{"compound": "Cs3Ta(O2)4", "space_group": "I-42m", "method": "HSE06, on the structure from r2SCAN", "high-frequency dielectric constant (HSE06)": 2.66}